formula & space group & system & method & remark & result \\
\hline
gaseous Te(SiH3)2 & - & name: bis(silyl)tellurium & G0W0@ωB97X-D3(BJ)//ωB97X-D3(BJ) & not checked against measurements & binding energy of the occupied level numbered 8 from the HOMO, degenerate sets counted once 20.1 eV \\
interstitial molecular O$_2$ in amorphous gallium zinc oxide (Ga:Zn = 2:1) & - & at a site beside a void where it rests at charge 0 as a triplet O2 molecule, with O bonded to no metal, and O bonded to no metal, Fermi level at the conduction band minimum, against O2 gas & HSE06 (relaxed in HSE06) & a learned potential made the glass; not checked against measurements, and a related check on crystals missed; without dispersion; one site in one model & formation energy in charge state 0 0.49 eV; formation energy in charge state -1 0.06 eV \\
orthorhombic TiSi$_2$ & Fddd & freestanding 1.24 nm (010) film, with a the shortest axis and c the longest, 18 atomic layers, both faces Si-terminated and cut 0.72 Å above the next Ti layer, with 4.9 N atoms/nm² adsorbed in an ordered layer on the top face & r2SCAN & not checked against measurements; partly reconstructed from the ideal cut & [E(slab + n N) − E(slab) − (n/2) E(N$_2$)]/n without ZPE -0.55 eV \\
wurtzite AlN & - & sulfur–germanium complex ($\mathrm{S_{N}}$–$\mathrm{Ge_{Al}}$), charge -1, spin 1/2, about Cs symmetry, nucleus: S with 3 Al at 2.18 to 2.20 Å and 1 Ge at 2.52 Å, part of the defect, 2.52 Å from the atom with the most spin & HSE06 & - & Voronoi atomic spin population ρ 0.129 electrons; N$_s$↑ − N$_s$↓ in the atom's PAW sphere 0.016 electrons; PAW-sphere p spin population of the atom 0.035 electrons; atomic d spin population ρ$_d$ (PAW sphere) 0.019 electrons \\
ZnO (P63mc) with Tl on 6.25% of the Zn sites (2.6×10²¹ cm⁻³) & - & periodic array of neutral dopants, at the undoped r2SCAN lattice, no spin-orbit coupling & LAK on r²SCAN geometries & not checked against measurements & penetration of the Fermi level into the conduction band of the impurity-free host with as many electrons in a uniform positive background 1.746 eV \\
cuprite (Cu$_2$O) & - & hydrogen–vacancy complex ($\mathrm{H_{i}}$–$\mathrm{V_{Cu}}$), charge 0, C3v symmetry, local vibrational mode: the 4th highest of 5, mostly of atoms other than the defect's H, 2-fold degenerate, in a phonon gap & r2SCAN & its lab check passed, but had no case like this; may depend on the cell's size and k-points & harmonic frequency ω 483 1/cm; ω$_{harm}$ (defect H → D) 475 1/cm \\
α-PdCl$_2$ (110) surface & - & reaction Pd* + 2 Cl* + 2 PMe3(g) → Pd vacancy + PdCl2(PMe3)2(g) at a top Pd atom (originally bonded to 4 Cl), 1.55 nm² cell & r²SCAN+rVV10 & not checked against measurements & overall reaction energy per atom removed 0.07 eV \\
nitrogen substituting for oxygen near the interface of amorphous HfO$_2$ on amorphous InGa$_3$Zn$_2$O$_8$ & - & 0.6 Å into the amorphous InGa3Zn2O8 from interface 1, at a site bonded to 1 Ga + 1 Hf + 1 Zn & r2SCAN & one site in one model; one charge is only metastable; the glass itself may hold the carrier; includes a wider rearrangement of the stack; not converged with the cell's size; the same calculation in HSE06 missed its lab check & E$_t$ − E$_v$ (+2/+1), a-InGa$_3$Zn$_2$O$_8$ 1.86 eV; E$_t$ − E$_v$ (+1/0), a-InGa$_3$Zn$_2$O$_8$ 1.99 eV; E$_t$ − E$_v$ (+1/-1), a-InGa$_3$Zn$_2$O$_8$ 1.81 eV \\
formation of [Pt(C$_2$H$_8$N$_2$)$_2$]²⁺ from [Pt(C$_2$H$_8$N$_2$)(H$_2$O)$_2$]²⁺ and C$_2$H$_8$N$_2$ with release of 2 H$_2$O in aqueous solution & - & ligand, in any protonation state: ethylenediamine & ωB97M-V/SMD//B3LYP-D4 with no outer waters & this method missed its lab check; the method's mean absolute error on like measurements is 9.3 log units & log stability constant (log₁₀ K) at 25 °C 29.1; standard reaction free energy ΔG° at 25 °C -166.1 kJ mol⁻¹ \\
B1 MgO & - & hydrogen–gallium complex ($\mathrm{H_{i}}$–$\mathrm{Ga_{Mg}}$), charge -1, spin 1/2, about C3v symmetry, nucleus: Mg with 1 H at 1.84 Å and 6 O at 2.11 to 2.25 Å, 2.88 Å from the atom with the most spin, mean of 3 alike & HSE06 & this charge is never the stable one & magnesium-25 quadrupole coupling constant eQV_zz/h -3.42 MHz; η$_Q$ 0.08; Voronoi atomic spin population ρ 0.004 electrons; N$_s$↑ − N$_s$↓ in the atom's PAW sphere 0.001 electrons; PAW-sphere p spin population of the atom 0.002 electrons; atomic d spin population ρ$_d$ (PAW sphere) 0.001 electrons \\
gas-phase protolysis Rh(acac)(cod) + HN(CH3)2 → Rh(N(CH3)2)(cod) + Hacac & - & Hacac: acetylacetone (enol), acac: acetylacetonate, cod: 1,5-cyclooctadiene & ωB97X-D3(BJ) & - & change in entropy from reactants to products at 298 K and 1 bar 24.2 J/(mol K); change in zero-point energy on reaction -6.8 kJ mol⁻¹ \\
4H-SiC & P63mc & Ga on Si's site next to Si on C's site, in its lowest form at each charge & r2SCAN & not checked against measurements & minimum principal component of the elastic dipole tensor for q = 0 (positive = expansive) 18.1 eV; intermediate eigenvalue of the elastic dipole tensor in charge state 0 (positive for lattice expansion) 29.0 eV; highest principal component of the elastic dipole tensor, P$_{max}$ (charge state 0, positive for expansion of the host) 30.1 eV \\
β-Ga2O3 & C2/m & Zn on Ga's site next to interstitial Li, charge +2, spin 1, on the Ga site with 4 O at a mean 1.84 Å, about Cs symmetry, nucleus: Li with 4 O at 1.87 to 1.97 Å, 1 Zn at 2.50 Å and 1 Ga at 2.51 Å, part of the defect, 1.89 Å from the atom with the most spin & PBEsol on HSE06 geometries & - & isotropic hyperfine constant a(⁷Li) -1.27 MHz; lithium-7 axial hyperfine parameter (A∥ − a$_{iso}$)/2 1.68 MHz; quadrupole coupling constant χ(⁷Li) 0.14 MHz; Voronoi atomic spin population ρ 0.004 electrons \\
TaC & Fm-3m & Os migration by the vacancy mechanism, on Ta's site, paired with a vacancy of Ta & PBEsol on r²SCAN geometries & not checked against measurements & solute–vacancy binding enthalpy at 0 K (positive when the pair is bound) 0.29 eV \\
tetragonal Al$_3$Ti & I4/mmm & carbon atoms inserted at random interstitial positions, D022 structure, 6.2 per 100 lattice sites & r²SCAN on PBEsol geometries & - & approximate Ti share of the projected DOS at the Fermi level 88 %; approximate Al share of the projected DOS at the Fermi level 11 %; approximate C share of the projected DOS at the Fermi level 1 % \\
Si$_3$N$_4$ with an overlayer of SiO$_2$ & - & Si atom (bonded to 1 O at 1.62 Å and 3 N at 1.68 to 1.77 Å; bonded to the added O; 2.2 Å into the amorphous Si3N4 from the interface) at interstitial O (charge 0; 2.4 Å into the amorphous Si3N4 from the interface) in a stack & PBEsol ΔSCF on HSE06 geometries & atoms' shifts narrowly missed their lab check; one small model of the interface; atoms move off their sites; the frozen core made Si's shifts 12% too large in test molecules & ΔBE(Si 2p) vs. the interior mean of defect-free amorphous Si$_3$N$_4$ 0.49 eV; Si 2p binding energy shift due to initial-state effects, relative to the line averaged over the interior of the amorphous Si$_3$N$_4$ before the defect is introduced 0.26 eV; total minus initial-state Si 2p BE shift, both measured from the mean line inside the amorphous Si$_3$N$_4$ with the defect absent 0.23 eV \\
N on O's site with added H near the interface of amorphous Al2O3 on amorphous InGaZnO4 & - & 6.6 Å into the amorphous InGaZnO4 from interface 2 & TASK & one site in one model; shallow levels aren't counted; the passivant doesn't stay bonded at the defect; includes a wider rearrangement of the stack; a more oxidized form may be more stable; its depth differs with its charge & stable charge state at the VBM of amorphous InGaZnO$_4$ 6 e; stable charge q with the Fermi energy at the amorphous InGaZnO$_4$ conduction-band edge 0.00 e \\
bare GaAs(110) & - & reaction As(CH3)3(g) → As(CH3)2* + CH3* (dissociative adsorption; As(CH3)2 goes to the As atom and CH3 to the Ga atom) at two bonded surface atoms (bare Ga and bare As), 1.35 nm² cell & r²SCAN+rVV10 & - & d(As–As) at the TS (bond formed) 3.03 Å; d(C–Ga) at the TS (bond formed) 2.10 Å; transition-state interatomic distance of the As–C bond broken in the reaction 2.75 Å; lower limit of the transition-state imaginary frequency 210 1/cm \\
(101) surface of α-cristobalite SiO$_2$ with a single-silanol density of 4.9 nm⁻² & - & O atom (in F4HO2W; bonded to O and W) of the adsorbed product of the step O-WF5* + H2O2 → O-WF4(OOH)* + HF (earlier: WF6 binds at O-H and loses F as HF), coverage 0.61 per nm² & r²SCAN ΔSCF on r²SCAN+rVV10 geometries & not checked against measurements; the product may have lower forms; less sure, as electrons probably drifted into a level that the hole pulls down & shift in oxygen 1s binding energy from that of oxygen bonded to hydrogen and oxygen in H$_2$O$_2$ vapor -1.43 eV; final-state contribution to the O 1s core-level shift vs. gas-phase H$_2$O$_2$ O bonded to H and O -2.81 eV \\
hexagonal ZrB$_2$ & P6/mmm & vanadium diffusion via vacancies, on Zr's site, paired with a vacancy of Zr & optB86b-vdW on r²SCAN geometries & not checked against measurements; activation energies built on it missed their lab check & in-plane migration barrier, (001) plane 5.59 eV; upper bound on the 3D migration barrier 8.22 eV; maximum saddle-point energy of the dopant-moving jumps, with the lowest dopant–vacancy pair as zero 5.14 eV \\
amorphous ternary oxide containing indium and gallium in a mole ratio of 3 to 1 & - & O atom (bonded to 3 In and 1 Ga; 3.84 Å from the defect) at interstitial H (charge -1; as H on metal; nearest metals Ga at 1.7 Å, In at 2.3 Å, Ga at 2.9 Å, Ga at 3.2 Å and In at 3.3 Å) & LAK on r²SCAN geometries & such values missed their lab check; a learned potential made the glass; usually not the lowest form at this charge & C_Q(¹⁷O) -1.54 MHz \\
alpha-Al2O3 & R-3c & C on Al's site next to Zn on Al's site, charge +3, spin 3/2, about C3 symmetry, nucleus: Al with 6 O at 1.81 to 1.98 Å, 1.94 Å from the atom with the most spin, mean of 3 alike & HSE06 & a state with opposed spins is lower; the ground state is unsure; the isotropic part lacks core polarization & aluminum-27 A-tensor principal value closest to zero -5.21 MHz; principal ²⁷Al hyperfine coupling of second-largest magnitude -6.57 MHz; principal ²⁷Al hyperfine coupling of largest magnitude -6.82 MHz \\
cubic TiC & Fm$\bar{3}$m & phosphorus at an interstitial site, P takes a site of C and pushes that atom out, under 1 bar of P2, if no compound forms & r²SCAN+rVV10 on rescaled r²SCAN geometries & not checked against measurements; the lowest interstitial has a host atom off its site, which may take a high barrier to reach; in the undisturbed crystal it would dissolve less, bind to vacancies more strongly and perhaps move faster & base-10 logarithm of the solid solubility of phosphorus at 100 °C in atoms per matrix atom -46.7; base-10 logarithm of the solid solubility of phosphorus at 400 °C in atoms per matrix atom -27.6; base-10 logarithm of the solid solubility of phosphorus at 800 °C in atoms per matrix atom -18.8 \\
bare 2×2-reconstructed Si(111) containing adatoms and rest atoms, following iodine adsorption to 10.4 × 10¹⁴ cm⁻² & - & reaction 1/2 I2(g) → I(surface), 1.53 nm² cell & RPBE//r²SCAN+rVV10 & r2SCAN+rVV10 missed its lab check on metals; a rebuilt layer, which a real surface needn't reach & mean reaction energy between zero coverage and this coverage -0.78 eV; coverage-averaged reaction energy, 7.8 nm⁻² → this coverage 0.05 eV \\